optB88-vdW predicts that a neutral B interstitial defect (B_i) in Sc2Rh5P2 [P4/mmm] (36-atom supercell, referenced to the pure elements) (remark: doubtful: it includes the strain energy of another functional's geometry) has a formation energy of 0.97 eV.
r2SCAN+rVV10 gives a neutral missing Ni atom (V_Ni) in PtNi2B [Cmcm] (24-atom supercell, referenced to the pure elements) a formation energy of 1.08 eV.
r2SCAN gives a neutral As vacancy (site 8 of 8) in InGa7As8 [Pm] (32-atom cell, from the pure elements) a formation energy of 3.60 eV.
HSE06 predicts that a neutral N interstitial defect (N_i) in HfRh2Ga [P4/mmm] (32-atom supercell, referenced to the pure elements) (remark: doubtful: it includes the strain energy of another functional's geometry) has a formation energy of 0.60 eV.
r2SCAN gives a neutral missing Zn atom (V_Zn) in SrZn2Al6 [P4/mmm] (36-atom supercell, referenced to the pure elements) a formation energy of 0.79 eV.
LAK gives a neutral Y vacancy in Y2CSe [P63/mmc] (32-atom cell, from the pure elements) (remark: doubtful: it includes the strain energy of another functional's geometry) a formation energy of 6.89 eV.
WC predicts that the neutral Ga self-interstitial (Ga_i) in ordered BaIn2.5Ga1.5 [P-4m2] (30-atom supercell, referenced to the pure elements) (remark: doubtful: it includes the strain energy of another functional's geometry) has a formation energy of 1.45 eV.
MACE-MPA-0 (machine-learned potential) gives a neutral missing Bi atom (V_Bi) in Ca2BiO4 [Fd-3m] (56-atom supercell, referenced to the pure elements) a formation energy of 7.50 eV.